DFT results

With DFT (r2SCAN), we obtain for Gd3ScO [Pm-3m] a bulk modulus K of 63 GPa.

With DFT (PBEsol), we obtain for ScMgRuAu [F-43m] an average volume per atom of 16.4 Å³ per atom.

Calculations on La5Pb2Ge2 [Cmce] with DFT (r2SCAN) yield an average volume per atom of 31.9 Å³ per atom.

Calculations on Sc2Si3O9 [P-1] with hybrid DFT (HSE06) yield a calculated minimum direct energy gap of 6.65 eV.

Calculations on Ca6FeN5 [C2] with DFT (r2SCAN) yield a formation energy from the elements of -0.77 eV atom⁻¹.

With DFT (r2SCAN), we obtain for Ag2InAlO4 [P-3m1] a bulk modulus K of 145 GPa.

Calculations on Y2Au6Cd [Fmmm] with G₀W₀@r2SCAN yield an inelastic lifetime τ of 2 eV electrons in the G0W0 approximation of 11.9 fs, an inelastic mean free path (IMFP) of 2 eV electrons from G₀W₀ of 5.7 nm, an inelastic mean free path (IMFP) of 5 eV electrons from G₀W₀ of 1.0 nm, a quasihole lifetime at 2 eV from one-shot GW of 8.9 fs and a G0W0 hole inelastic mean free path at 2 eV of 5.1 nm.

With r2SCAN+U, we obtain for RhVO4 [P43] a formation energy from the elements of -1.77 eV atom⁻¹.